First-principles data

| formula | space group | theory | total spin magnetic moment with spin-orbit coupling [μB per formula unit] |
|---|---|---|---|
| Ti3Te | I-4 | DFT-r2SCAN | 0.15 |
| Fe3GeTe2 | P63/mmc | r2SCAN+rVV10 | 7.03 |
| S4Ta3Te2 | No. 156 | r2SCAN+rVV10 | 1.13 |
| AsFe2Sb3 | No. 6 | DFT-r2SCAN | 0.92 |
| AsO33Ta12 | No. 5 | DFT-r2SCAN | 0.95 |
| La2Y4Sn3O2 | I4/mmm | DFT-r2SCAN | 1.06 |
| Se8Ti5Tl | No. 12 | DFT-r2SCAN | 4.13 |
| MoSe10Ta4 | No. 8 | r2SCAN+rVV10 | 1.67 |
| BaO10Pa4 | No. 139 | DFT-r2SCAN | 1.16 |
| Ni6SnTeSe | I4mm | DFT-r2SCAN | 0.61 |
| Ga2Sc5Sn | No. 140 | DFT-r2SCAN | 0.78 |
| Ba5Si2Te | No. 140 | DFT-r2SCAN | 1.31 |